Simulation summary

La3Mg2Pd2Si4 (Immm) by r2SCAN meta-GGA => Re εr at 633 nm wavelength 5.4, imaginary part of the relative permittivity at 633 nm 19
Y4Ni3Pd (Pm) by r2SCAN meta-GGA => Re εr at 633 nm wavelength -3.6, imaginary part of the relative permittivity at 633 nm 20
Pd9Ga2Sn (P4/mmm) by r2SCAN meta-GGA => Re εr at 633 nm wavelength -6.6, imaginary part of the relative permittivity at 633 nm 37
YScAu2Ga2 (P-3m1) by r2SCAN meta-GGA => Re εr at 633 nm wavelength 1.9, imaginary part of the relative permittivity at 633 nm 17